Simulation summary

[r²SCAN on HSE06 geometries] Si, interstitial C complexed with a substitutional Al atom (C_i–Al_Si), charge 0, spin 1/2, about C2v symmetry, nucleus: Si with 4 Si at 2.35 to 2.36 Å, 8.95 Å from the atom with the most spin, mean of 4 alike: spin density integrated over the atom's Voronoi cell = 0.003 electrons